Calculated properties

HSE06-D3(BJ)//r2SCAN+rVV10 run on amorphous Si₃N₄ with 4.3×10¹⁴ cm⁻² NH₂ and 4.3×10¹⁴ cm⁻² NH, reaction N-H* + PH3 → N-PH2* + H2, 1.16 nm² surface unit cell (remark: r2SCAN+rVV10 missed its lab check on barriers; its edge-sharing tetrahedra may be unusually reactive; one patch of a glass that a learned potential made; the slab has a lower form) finished: transition-state energy relative to the adsorbed state = 2.38 eV, transition-state energy relative to the separated reactants = 1.95 eV
PBEsol ΔSCF on r2SCAN+rVV10 geometries run on Si(111), with one H on each top Si atom, Hf atom (in Cl3Hf; bonded to 3 Cl, and to Si of the surface) of the adsorbed product of the step Si-H* + HfCl4 → Si-HfCl3* + HCl, coverage 0.87 per nm² (remark: its lab check passed, but had no case like this; its calibration, in a metal, may not carry over; the product may have lower forms; less sure, as electrons probably drifted into a level that the hole pulls down; less sure for a transition metal in a compound) finished: Hf 4f7/2 binding energy (referenced to the vacuum level of the adsorbate-free surface, calibrated to one measured line) = 21.45 eV
DLPNO-CCSD(T)/CBS//B3LYP-D4 plus ωB97M-V/SMD solvation run on the aqueous oxidation of the Ge-Si bond of Ge(SiH3)(OH)2-SiH3 (a cluster model of SiGe) by H2O2, 3 further explicit waters, etchant at 1 mol/L, multistep oxidation (remark: this method missed its lab check; the change with temperature is unreliable; ωB97M-V's barriers for Ge and SiGe are far above those from measured etch rates) finished: log10 of the reaction rate per bond in 1/s from the Eyring equation at 80 °C with 1 M etchant = -3.4
DFT (r2SCAN) run on fcc Cu(111) / 11 atomic planes of Ta-terminated WC-type TaN(0001) / fcc Cu(111) junction, bottom-to-top order, 4:3:4 commensurate interface supercell (surface cells per layer), max. strain 0.4%, layer-to-layer twist of close-packed rows 30°, then 30°, top and bottom electrodes aligned (remark: an idealized interface) finished: Bader charge transfer per unit area, bottom Cu (positive when this Cu donates electrons) = -3.6 e/nm², Bader charge transfer per unit area, TaN (positive when the TaN donates electrons) = 7.2 e/nm², top Cu net Bader charge per unit interface area = -3.6 e/nm²
ωB97M-V/SMD//B3LYP-D4 with no outer waters run on the aqueous conversion of [VOCl(OH)2(H2O)]⁻ (trigonal bipyramidal, doublet) to [VOCl(OH)2]⁻ (tetrahedral, doublet), balanced by liquid water (remark: not checked against measurements) finished: standard Gibbs free energy change at 25 °C = 16.9 kJ/mol
transition-state theory on rev-vdW-DF2//r2SCAN+rVV10 run on bare Cu(111), isopropoxodimethylaluminium adsorbed on a full inhibitor layer of acetylacetone (enol) (bound by Hacac → C5H7O2* + ½ H2; 2.7 per nm²), 1.48 nm² cell, gas at 10 Pa (remark: not checked against measurements; the inhibitors move aside, over an unknown barrier; with estimated vibrations) finished: log10 θeq of the intact molecule at 250 °C, neglecting reactions = -2.6
DFT (r2SCAN) run on amorphous InGaZnO4 (cooled at 3 K/ps), Ga atom (bonded to 4 O; 3.74 Å from the defect) at interstitial H (charge -1; as a hydroxyl; nearest metals Ga at 2.6 Å, Ga at 2.6 Å, Zn at 3.1 Å, Zn at 3.1 Å and Zn at 3.2 Å) (remark: such values missed their lab check; a learned potential made the glass; metals trap two of the electrons, and in HSE06 such forms are almost never as stable as charge +1; includes a lasting rearrangement of the glass) finished: ⁷¹Ga NMR quadrupolar coupling parameter C_Q = 12.0 MHz, quadrupolar asymmetry = 0.05
r2SCAN+rVV10 run on otherwise H-covered 4H-SiC(0001), reaction SiCl2(g) → SiCl2* (addition to dangling bonds; the Si atom bridges the two sites) at two neighbouring top atoms (bare Si and bare Si), 0.98 nm² cell (remark: its electronic state is in doubt) finished: ΔZPE of reaction (separated reactants → product) = 0.06 eV
DFT (r2SCAN) run on Si dangling bond (backed by three O) with P in place of the Si near the interface of SiO2 on Si0.75Ge0.25(110) strained to Si, in the amorphous SiO₂, 4.3 Å away from interface 2 (remark: one site in one model; not checked against measurements) finished: passivation reaction energy (negative if exothermic) exchanging atoms with black P and Si (Fermi level at mid-gap of Si0.75Ge0.25) = 0.80 eV
scalar-relativistic Hartree-Fock run on helium–nickel neutral-atom pair in isolation, lowest-lying state found, measured from the free-atom dissociation limit (remark: not checked against measurements) finished: interatomic potential at 0.05 Å = 11069.5 eV, interatomic potential at 0.07 Å = 6966.7 eV, interatomic potential at 0.1 Å = 4099.5 eV, interatomic potential at 0.125 Å = 2877.5 eV, interatomic potential at 0.15 Å = 2117.5 eV, interatomic potential at 0.2 Å = 1237.4 eV
DFT (r2SCAN) run on a-InGaZnO (In:Ga:Zn = 2:2:1), In atom (bonded to 6 O; to 5 O without the defect; 2.41 Å from the defect) at interstitial H (charge +1; as a hydroxyl; nearest metals In at 2.4 Å, In at 2.6 Å, Ga at 2.7 Å, In at 3.1 Å and In at 3.3 Å) (remark: not checked against measurements; a learned potential made the glass; includes a lasting rearrangement of the glass; without the cell's charged background, about 0.2 eV higher per unit of positive charge; with the core hole its sign may differ) finished: In 1s binding energy shift in the initial-state approximation, relative to the In mean in the pristine film = 0.03 eV, In 1s BE shift (initial state only, same atom, defective minus pristine) = 0.01 eV
transition-state theory on ωB97M-V//r2SCAN+rVV10 run on amorphous SiO₂ with 4.1 OH per 100 Å² of surface, reaction [C2H3O2]* + Ru(EtCp)(NC4H4) → EtCp* + [C2H3O2]Ru(NC4H4) (Ru(EtCp)(NC4H4) = (ethylcyclopentadienyl)(pyrrolyl)ruthenium) at a full inhibitor layer of acetic acid (bound by AcOH + OH* → C2H3O2* + H2O; 3.4 per nm²), lateral cell area 1.45 nm², under 10 Pa of gas (remark: not checked against measurements; a higher saddle may lie on the way; from a constrained structure, not a true saddle; one patch of a glass that a learned potential made; the by-product is still bonded; the slab has a lower form; with estimated vibrations) finished: log₁₀ of the net reaction rate per surface site (s⁻¹) at 150 °C, side reactions ignored = -29.8, log₁₀ of the net reaction rate per surface site (s⁻¹) at 250 °C, side reactions ignored = -23.6, log₁₀ of the net reaction rate per surface site (s⁻¹) at 350 °C, side reactions ignored = -19.5
hybrid DFT (HSE06) run on monoclinic HfO₂ (P2₁/c), Sr_Hf defect, spin-polarized, total moment 1 μB at charge state -1 and 0 μB at charge state -2 (remark: one charge is never the lowest (negative U)) finished: (1−/2−) double acceptor level above the valence band = 1.11 eV, (1−/2−) double acceptor level below the conduction band = 4.61 eV
rev-vdW-DF2 run on CH₃C(CH₂)CH₃* on N/Ti-terminated TiN(100) (remark: this method missed its lab check) finished: adsorbate binding energy (negative = attractive) = -0.64 eV, formation energy ΔEf with respect to gaseous CH₄ and H₂ = 2.65 eV
DFT (PBEsol) run on isolated Ir adatom at an Ti-alloyed B-type step edge on Ir(111) (Ti in alternate edge sites) (remark: the same calculation in r2SCAN+rVV10 missed its lab check on metal adatoms; the adatom is metastable, as it's lower once it enters or rearranges the surface; the added element's arrangement is assumed) finished: step-foot adsorption energy, E_ads = E(slab+atom) − E(slab) − E(atom) = -7.439 eV
HSE06 (partly with r2SCAN force constants) + T-matrix and Boltzmann transport run on GaN, Fᵢ defect, defect charge -1, conc. 1E20 cm-3, w/o free-carrier scattering, directional avg. (remark: the same calculation in r2SCAN missed its lab check on dopants that give free carriers; the defect's scattering is probably a little low) finished: phonon thermal conductivity at 300 K with mean free paths limited to 20 nm by boundary scattering = 18.6 W/m-K, phonon thermal conductivity at 300 K with mean free paths limited to 100 nm by boundary scattering = 45.8 W/m-K, phonon thermal conductivity at 300 K with mean free paths limited to 1000 nm by boundary scattering = 95.5 W/m-K